According to r²SCAN+rVV10, Tl4PaSe4 in C2/m has a nearest neighbours (Pa–Se) of 2.84 Å and a nearest neighbours (Tl–Se) of 3.00 Å. At the r²SCAN level, LaRhSi in No. 62 shows a resistivity times mean free path along worst axis of 77.8 ×10⁻¹⁶ Ω m². At the r²SCAN+rVV10 level, Ba$_{2}$GaZrSe$_{5}$ in No. 36 shows a mean Bader basin volume (Ba) of 26.5 Å³, a mean Bader basin volume (Ga) of 15.5 Å³, a mean Bader basin volume (Zr) of 15.1 Å³ and a mean Bader basin volume (Se) of 33.7 Å³. At the r²SCAN level, Bi$_{4}$V$_{2}$O$_{11}$ in No. 5 shows an electrons per atom (filled shells, O 2p) of 4.9 and a band centre from the valence band top (filled shells, O 2p) of -2.54 eV.